Simulation summary

| Formula | Symmetry | System | Method | Remark | Result |
|---|---|---|---|---|---|
| PrOBr | P4/nmm, tetragonal | n-type carriers | HSE06 | - | Seebeck coefficient at 600 K and a carrier concentration of 1e+18 cm⁻³ -700 μV/K; Seebeck coefficient at 600 K and a carrier concentration of 1e+19 cm⁻³ -503 μV/K; Seebeck coefficient at 600 K and a carrier concentration of 1e+20 cm⁻³ -316 μV/K; Seebeck coefficient at 600 K and a carrier concentration of 1e+21 cm⁻³ -167 μV/K |
| TiS$_3$ | P2$_1$/m, monoclinic | n-type carriers | HSE06+SOC | - | Seebeck coefficient at 600 K and a carrier concentration of 1e+18 cm⁻³ -602 μV/K; Seebeck coefficient at 600 K and a carrier concentration of 1e+19 cm⁻³ -404 μV/K; Seebeck coefficient at 600 K and a carrier concentration of 1e+20 cm⁻³ -213 μV/K; Seebeck coefficient at 600 K and a carrier concentration of 1e+21 cm⁻³ -71 μV/K |
| Ruddlesden-Popper Sr$_2$TiO$_4$ | - | n-type carriers | HSE06+SOC | - | Seebeck coefficient at 600 K and a carrier concentration of 1e+18 cm⁻³ -599 μV/K; Seebeck coefficient at 600 K and a carrier concentration of 1e+19 cm⁻³ -401 μV/K; Seebeck coefficient at 600 K and a carrier concentration of 1e+20 cm⁻³ -203 μV/K; Seebeck coefficient at 600 K and a carrier concentration of 1e+21 cm⁻³ -41 μV/K |
| Ti2Sn3O10 | Cmm2 | electrons | HSE06+SOC | - | Seebeck coefficient at 600 K and a carrier concentration of 1e+18 cm⁻³ -607 μV/K; Seebeck coefficient at 600 K and a carrier concentration of 1e+19 cm⁻³ -410 μV/K; Seebeck coefficient at 600 K and a carrier concentration of 1e+20 cm⁻³ -218 μV/K; Seebeck coefficient at 600 K and a carrier concentration of 1e+21 cm⁻³ -79 μV/K |
| Ba$_2$Zr$_7$O$_{16}$ | R$\bar{3}$, rhombohedral | n-type carriers | HSE06+SOC | - | Seebeck coefficient at 600 K and a carrier concentration of 1e+18 cm⁻³ -716 μV/K; Seebeck coefficient at 600 K and a carrier concentration of 1e+19 cm⁻³ -518 μV/K; Seebeck coefficient at 600 K and a carrier concentration of 1e+20 cm⁻³ -319 μV/K; Seebeck coefficient at 600 K and a carrier concentration of 1e+21 cm⁻³ -119 μV/K |
| ordered AgGaTe$_{1.5}$S$_{0.5}$ | C2, monoclinic | n-type carriers | r2SCAN+SOC | - | Seebeck coefficient at 600 K and a carrier concentration of 1e+18 cm⁻³ -310 μV/K; Seebeck coefficient at 600 K and a carrier concentration of 1e+19 cm⁻³ -138 μV/K; Seebeck coefficient at 600 K and a carrier concentration of 1e+20 cm⁻³ -59 μV/K |
| Zn$_3$Al$_2$SeS$_5$ | R3, rhombohedral | mobile holes (h⁺) | r2SCAN+SOC | - | Seebeck coefficient at 600 K and a carrier concentration of 1e+18 cm⁻³ 685 μV/K; Seebeck coefficient at 600 K and a carrier concentration of 1e+19 cm⁻³ 486 μV/K; Seebeck coefficient at 600 K and a carrier concentration of 1e+20 cm⁻³ 290 μV/K; Seebeck coefficient at 600 K and a carrier concentration of 1e+21 cm⁻³ 106 μV/K |
| Zn$_3$Te$_2$Se | Cc, monoclinic | n-type carriers | HSE06+SOC | - | Seebeck coefficient at 600 K and a carrier concentration of 1e+18 cm⁻³ -319 μV/K; Seebeck coefficient at 600 K and a carrier concentration of 1e+19 cm⁻³ -143 μV/K; Seebeck coefficient at 600 K and a carrier concentration of 1e+20 cm⁻³ -55 μV/K |
| Yb$_3$PbO | Pm$\bar{3}$m, cubic | n-type carriers | r2SCAN+SOC | The undoped crystal's own electrons and holes change the coefficient by 10 μV/K or more up to 10²¹ per cm³ at 300 K, up to 10²¹ at 600 K and up to 10²¹ at 900 K, and the second set's often at heavier doping and lower temperature too. Those values hang on the overlap, and on giving electrons and holes the same relaxation time. r2SCAN can close a real gap | Seebeck coefficient at 600 K and a carrier concentration of 1e+18 cm⁻³ -82 μV/K; Seebeck coefficient at 600 K and a carrier concentration of 1e+19 cm⁻³ -82 μV/K; Seebeck coefficient at 600 K and a carrier concentration of 1e+20 cm⁻³ -82 μV/K; Seebeck coefficient at 600 K and a carrier concentration of 1e+21 cm⁻³ -77 μV/K |
| ZrPdSn | F-43m | electrons | HSE06+SOC | - | Seebeck coefficient at 600 K and a carrier concentration of 1e+18 cm⁻³ -552 μV/K; Seebeck coefficient at 600 K and a carrier concentration of 1e+19 cm⁻³ -418 μV/K; Seebeck coefficient at 600 K and a carrier concentration of 1e+20 cm⁻³ -227 μV/K; Seebeck coefficient at 600 K and a carrier concentration of 1e+21 cm⁻³ -76 μV/K |
| MgZn4O5 | P3m1 | electrons | r2SCAN+SOC | - | Seebeck coefficient at 600 K and a carrier concentration of 1e+18 cm⁻³ -408 μV/K; Seebeck coefficient at 600 K and a carrier concentration of 1e+19 cm⁻³ -216 μV/K; Seebeck coefficient at 600 K and a carrier concentration of 1e+20 cm⁻³ -57 μV/K |
| YSbSe$_3$ | P2$_1$/m, monoclinic | n-type carriers | r2SCAN+SOC | The undoped crystal's own electrons and holes change the coefficient by 10 μV/K or more up to 10¹⁸ per cm³ at 900 K, and the second set's often at heavier doping and lower temperature too. Those values hang on the gap, and on giving electrons and holes the same relaxation time. r2SCAN usually makes a gap too narrow. HSE06 gives these bands a gap of 1.27 eV | Seebeck coefficient at 600 K and a carrier concentration of 1e+18 cm⁻³ -563 μV/K; Seebeck coefficient at 600 K and a carrier concentration of 1e+19 cm⁻³ -365 μV/K; Seebeck coefficient at 600 K and a carrier concentration of 1e+20 cm⁻³ -171 μV/K; Seebeck coefficient at 600 K and a carrier concentration of 1e+21 cm⁻³ -41 μV/K |
| CaNbVO$_6$ | P$\bar{3}$1c, trigonal | n-type carriers | HSE06+SOC | The electrons are so heavy that they may hop rather than move in bands, which the calculation assumes | Seebeck coefficient at 600 K and a carrier concentration of 1e+18 cm⁻³ -840 μV/K; Seebeck coefficient at 600 K and a carrier concentration of 1e+19 cm⁻³ -642 μV/K; Seebeck coefficient at 600 K and a carrier concentration of 1e+20 cm⁻³ -443 μV/K; Seebeck coefficient at 600 K and a carrier concentration of 1e+21 cm⁻³ -244 μV/K |
| InGaAlSb$_3$ | Imm2, orthorhombic | n-type carriers | HSE06+SOC | - | Seebeck coefficient at 600 K and a carrier concentration of 1e+18 cm⁻³ -355 μV/K; Seebeck coefficient at 600 K and a carrier concentration of 1e+19 cm⁻³ -238 μV/K; Seebeck coefficient at 600 K and a carrier concentration of 1e+20 cm⁻³ -149 μV/K |
| HfCu$_2$P$_2$ | P$\bar{3}$m1, trigonal | n-type carriers | r2SCAN+SOC | The undoped crystal's own electrons and holes change the coefficient by 10 μV/K or more up to 10²¹ per cm³ at 300 K, up to 10²¹ at 600 K and up to 10²¹ at 900 K, and the second set's often at heavier doping and lower temperature too. Those values hang on the overlap, and on giving electrons and holes the same relaxation time. r2SCAN can close a real gap | Seebeck coefficient at 600 K and a carrier concentration of 1e+18 cm⁻³ -4 μV/K; Seebeck coefficient at 600 K and a carrier concentration of 1e+19 cm⁻³ -4 μV/K; Seebeck coefficient at 600 K and a carrier concentration of 1e+20 cm⁻³ -5 μV/K; Seebeck coefficient at 600 K and a carrier concentration of 1e+21 cm⁻³ -10 μV/K |
| ordered MgSn$_{0.5}$Ge$_{0.5}$P$_2$ | I$\bar{4}$, tetragonal | mobile holes (h⁺) | HSE06+SOC | - | Seebeck coefficient at 600 K and a carrier concentration of 1e+18 cm⁻³ 641 μV/K; Seebeck coefficient at 600 K and a carrier concentration of 1e+19 cm⁻³ 445 μV/K; Seebeck coefficient at 600 K and a carrier concentration of 1e+20 cm⁻³ 261 μV/K; Seebeck coefficient at 600 K and a carrier concentration of 1e+21 cm⁻³ 113 μV/K |